DFT results

DFT-PBE gives ordered Ba1.5Sr0.5Sb [Immm] a DOS within ~0.4 eV of E_F of 0.530 states/eV per atom.
rev-vdW-DF2 predicts that AlInB2Sb4 [P-4m2] (1 + 1 superlattice) has a DOS within ~0.4 eV of E_F of 0.145 states/eV per atom.